Simulation summary

## SiO2 (amorphous, ordinary density, from bond switching), reaction Si-O + HCl → Si-Cl + H-O of one molecule with one Si-O bond, for one representative 1.62 Å Si–O bond, attacked Si coordinated by 4 O, leaving O by 2 Si, Si–O–Si angle 156°
transition-state theory on r2SCAN+rVV10 results
remark: not checked against measurements; the glass is a bond-switching model; may be several orders of magnitude too high; the attacked bond doesn't fully break; no tunnelling or back reaction
log10 of the rate constant in s⁻¹ (once the molecule is beside the bond, 25 °C): -25.2
log10 of the rate per bond in s⁻¹ (in equilibrium with the gas at 1 bar, 25 °C): -25.6

## SiH3Cl* → SiH2Cl* + H* on Si/Ti-terminated Ti5Si3(0001)
optB88-vdW//rev-vdW-DF2 results
remark: not checked against measurements; the program warned about an electronic state
reaction energy (each species adsorbed separately): -1.05 eV

## dissociation of adsorbed CO into C and O adatoms on Mo(110) with 8.9 preadsorbed Cl atoms per nm², surface cell area 1.12 nm²
r2SCAN+rVV10//rev-vdW-DF2 results
remark: the same calculation in rev-vdW-DF2 missed its lab check on clean surfaces' barriers; the surface itself rearranges; the layer rearranges into a higher form than its reference, and a lower one may exist; the barrier may be too high, as the path starts above the reactants' lowest state
reverse activation barrier from the separately adsorbed products: 3.03 eV

## diamond (C), beryllium-vacancy complex, charge -3, spin 1/2, about Cs symmetry, nucleus: Be with 3 C at 1.78 to 1.82 Å, part of the defect, 2.2 Å from the atom with the most spin
HSE results
net p spin on the atom (in its PAW sphere): -0.016 electrons